DFT results

At the rev-vdW-DF2 with HSE06 band edges level, bismuth replacing lanthanum (Bi_La) in rhombohedral lanthanum aluminum oxide (space group R3̄c) (μ_i = μ_i(pure element) for every species) (remark: not checked against measurements) shows a formation energy with Fermi level in mid gap of 6.43 eV and a most stable charge with Fermi level in mid gap of 0.00 e.

At the HSE level, the platinum interstitial (Ptᵢ) in 2H-molybdenum(IV) selenide (μ_i = μ_i(pure element) for every species) (remark: a lower state may be missing; a hybrid suits this metal reservoir poorly; not checked against measurements) shows a formation energy with Fermi level in mid gap of 1.72 eV, a most stable charge with Fermi level in mid gap of 0.00 e and a formation energy with Fermi level at valence band top (charge 0) of 1.72 eV.

According to HSE, silver replacing niobium (Ag_Nb) in trigonal LN (μ_i = μ_i(pure element) for every species) (remark: a hybrid suits this metal reservoir poorly; not checked against measurements) has a formation energy with Fermi level in mid gap of 11.86 eV, a most stable charge with Fermi level in mid gap of -3 e, a formation energy with Fermi level at valence band top (charge +5) of 7.93 eV, a formation energy with Fermi level at valence band top (charge +4) of 8.43 eV, a formation energy with Fermi level at valence band top (charge +3) of 9.42 eV and a formation energy with Fermi level at valence band top (charge 0) of 13.93 eV.

According to HSE, the lithium interstitial (Liᵢ) in alpha-bismuth(III) telluride (μ_i = μ_i(pure element) for every species) (remark: a lower state may be missing; not checked against measurements) has a formation energy with Fermi level in mid gap of -1.39 eV, a most stable charge with Fermi level in mid gap of 1 e and a formation energy with Fermi level at valence band top (charge +1) of -1.82 eV.